Calculated properties

We ran r2SCAN + SOC on positive charge carriers (holes) in Bi3AsS3 (#11) (remark: The undoped crystal's own electrons and holes change the coefficient by 10 μV/K or more up to 10¹⁹ per cm³ at 300 K, up to 10²⁰ at 600 K and up to 10²⁰ at 900 K, and the second set's often at heavier doping and lower temperature too. Those values hang on the gap, and on giving electrons and holes the same relaxation time. r2SCAN usually makes a gap too narrow. HSE06 gives these bands a gap of 0.05 eV) and found that its thermopower S with 1e+18 carriers/cm³ at 900 K is 10 μV/K.

We ran r2SCAN + SOC on positive charge carriers (holes) in Mo2Se3S (#187) (remark: The undoped crystal's own electrons and holes change the coefficient by 10 μV/K or more up to 10¹⁹ per cm³ at 600 K and up to 10¹⁹ at 900 K, and the second set's often at heavier doping and lower temperature too. Those values, of which some even have their sign reversed, hang on the gap, and on giving electrons and holes the same relaxation time. r2SCAN usually makes a gap too narrow) and found that its thermopower S with 1e+18 carriers/cm³ at 900 K is -24 μV/K.

We ran HSE06 + SOC on electron carriers in 27R-SiC (#160) and found that its thermopower S with 1e+18 carriers/cm³ at 900 K is -606 μV/K, its thermopower S with 1e+19 carriers/cm³ at 900 K is -408 μV/K, its thermopower S with 1e+20 carriers/cm³ at 900 K is -214 μV/K and its thermopower S with 1e+21 carriers/cm³ at 900 K is -88 μV/K.

When holes in LiLaGe2 (Pnma) is calculated with r2SCAN + SOC (remark: The undoped crystal's own electrons and holes change the coefficient by 10 μV/K or more up to 10²¹ per cm³ at 300 K, up to 10²¹ at 600 K and up to 10²¹ at 900 K, and the second set's often at heavier doping and lower temperature too. Those values, of which some even have their sign reversed, hang on the overlap, and on giving electrons and holes the same relaxation time. r2SCAN can close a real gap. HSE06 gives these bands no gap), the thermopower S with 1e+18 carriers/cm³ at 900 K is -6 μV/K, the thermopower S with 1e+19 carriers/cm³ at 900 K is -6 μV/K and the thermopower S with 1e+21 carriers/cm³ at 900 K is -5 μV/K.

We ran r2SCAN + SOC on positive charge carriers (holes) in Ta2NiSe7 (#12) (remark: The undoped crystal's own electrons and holes change the coefficient by 10 μV/K or more up to 10²⁰ per cm³ at 300 K, up to 10²¹ at 600 K and up to 10²¹ at 900 K, and the second set's often at heavier doping and lower temperature too. Those values, of which some even have their sign reversed, hang on the overlap, and on giving electrons and holes the same relaxation time. r2SCAN can close a real gap. HSE06 gives these bands no gap) and found that its thermopower S with 1e+18 carriers/cm³ at 900 K is 6 μV/K.

When positive charge carriers (holes) in SrAl2Sb2 (#166) is calculated with HSE06 + SOC, the thermopower S with 1e+18 carriers/cm³ at 900 K is -12 μV/K.

When electron carriers in Ba5As2OS (#36) is calculated with HSE06 + SOC, the thermopower S with 1e+21 carriers/cm³ at 900 K is -50 μV/K.

We ran HSE06 + SOC on positive charge carriers (holes) in Bi2Ge3Te6 (#166) and found that its thermopower S with 1e+18 carriers/cm³ at 900 K is 120 μV/K, its thermopower S with 1e+19 carriers/cm³ at 900 K is 166 μV/K and its thermopower S with 1e+21 carriers/cm³ at 900 K is 115 μV/K.